Calculated properties

titanium disilicide [#63], free-standing 1.78 nm thick (001) film, conduction along [1-10] at 300 K, 10 atomic planes thick
functional: r²SCAN
remark: not checked against measurements
ballistic conductance divided by width (G_b/W): 3.16 G₀/nm
area-specific ballistic conductance G_bal/A: 0.137 ×10¹⁵ S/m²
(G_bal/A)/(G_bal/A)_bulk: 0.578
CRTA conductivity divided by the bulk value at identical τ: 0.382

gas-phase dissociation Nb(SiMe3)Cl4⁻ → Nb(SiMe3)Cl3 + Cl⁻
functional: ωB97M-V//ωB97X-D3(BJ)
remark: not checked against measurements
D(0 K): 2.47 eV

Si dangling bond (backed by three Si) with added F near the interface of HfO2/SiO2 on Si(001) (model 2), in the silicon, 0.8 Å away from interface 1 with SiO2, top (001) face
functional: HISS
remark: one site in one model; the site was built around H, so may be tight; a lower structure may be missing; not checked against measurements
reaction energy ΔE for passivation with a reservoir of F2 molecules (Fermi level in the middle of the silicon band gap, negative when exothermic): -5.15 eV
E(products) − E(reactants) for passivation by HF yielding 1/2 H2, with ε_F at silicon midgap: -2.11 eV

Ru(0001) slab with an ordered (2×2) overlayer of O adatoms in threefold hcp positions (¼ monolayer), F atom (bonded to 2 Ru of the surface) of the adsorbed product of the step WF6 → WF5* + F*, θ = 0.99 nm⁻²
functional: RPBE ΔSCF on r²SCAN+rVV10 geometries
remark: its lab check passed, but had no case like this; the product may have lower forms
BE(F 1s) relative to the Fermi edge with single-line experimental calibration: 682.83 eV

3C-carborundum [#216], point defect Ag_Si, 3C polytype, charge 0, spin 3/2, about Td symmetry, nucleus: Si with 4 C at 1.85 to 1.89 Å, 3.12 Å from the atom with the most spin, mean of 12 alike
functional: r²SCAN on HSE06 geometries
∫(ρ↑ − ρ↓) dV over the atom's Voronoi cell: 0.010 electrons

single Ta atom adsorbed at an A-type, square-microfaceted step of Pd(111)
functional: r²SCAN+rVV10
remark: this method missed its lab check on barriers; the adatom is metastable, as it's lower once it enters or rearranges the surface; the slab's magnetism may be an artefact
E_a for hopping along the step foot: 0.866 eV
excess energy of the hop-down transition state over the terrace-hop transition state: 1.685 eV
ES barrier for descent by exchange, E_saddle(step) − E_saddle(terrace): 0.205 eV

bixbyite lanthanum sesquioxide, point defect N_O
functional: DD-RSH-CAM
remark: this charge state isn't settled
shortest N–La bond length, q = 0: 2.48 angstrom
N off-site displacement, q = 0: 0.07 angstrom
shortest N–La bond length, q = -1: 2.37 angstrom
N off-site displacement, q = -1: 0.02 angstrom

boron-doped amorphous silica (4 B per 15 Si, Si30B8O72 supercell), one CO2 molecule, at one cell's bottleneck, in a ring of 8 Si, 2 B and 10 O atoms, centred 1.78 Å from the nearest atom of the undisturbed glass, closest contact C to O 2.39 Å
functional: PBE0-D3(BJ) on r²SCAN+rVV10 geometries
remark: not checked against measurements; the glass is a bond-switching model; a lower site may be missing
E_a for diffusion (highest transition state on the easiest route through the glass vs. the most stable site): 1.42 eV

wurtzite GaN [P63mc], Ta on Ga's site, charge +1, spin 1/2, about Cs symmetry, nucleus: Ga with 4 N at 1.93 to 1.97 Å, 3.19 Å from the atom with the most spin
functional: DD-PBE0 on HSE06 geometries
⁶⁹Ga quadrupole coupling constant: 11.8 MHz
∫(ρ↑ − ρ↓) dV over the atom's Voronoi cell: 0.014 electrons

wurtzite AlN [P63mc], Os on Al's site, charge +3, spin 1, about C3v symmetry, nucleus: Os with 4 N at 1.86 to 1.90 Å, part of the defect and with the most spin
functional: PBEsol on HSE06 geometries
remark: transition-metal guests' couplings missed their lab check; the orbital term is left out, and may be large; the isotropic part lacks core polarization
¹⁸⁹Os anisotropic hyperfine parameter b (A_∥ = a + 2b): 14.2 MHz

zinc-blende ZnSe [#216], vacancy on Zn's site, defects of charge -2, ignoring scattering from mobile carriers
functional: HSE06 (partly with r²SCAN force constants) + T-matrix and Boltzmann transport
remark: the same calculation in r2SCAN missed its lab check on dopants that give free carriers; the defect's scattering is probably a little low; a lower structure may have been missed; this charge state may not be the stable one
phonon thermal conductivity at 300 K and a defect density of 1 × 10¹⁷ cm⁻³: 17.5 W/(m K)
lattice thermal conductivity at 300 K for a defect concentration of 1 × 10¹⁸ cm⁻³: 17.3 W/(m K)
lattice thermal conductivity at 300 K for a defect concentration of 1 × 10¹⁹ cm⁻³: 15.8 W/(m K)
κ_latt(300 K) at a defect concentration of 1×10²⁰ cm⁻³: 10.4 W/(m K)
phonon heat conductivity for 1 × 10²¹ defects per cubic centimeter at 300 K: 4.30 W/(m K)

Br-covered Mo(100) at a coverage of 15.2 Br atoms/nm², starting from the clean surface, removal of one surface atom as MoBr5(g), simulation cell with a 0.79 nm² cross-section parallel to the surface
functional: RPBE//r²SCAN+rVV10
remark: not checked against measurements; a rebuilt layer, which a real surface needn't reach; an upper bound; its electronic state is in doubt; r2SCAN+rVV10's magnetism here may be an artefact
E_removal (easiest site found, any ligands from the surface): -0.44 eV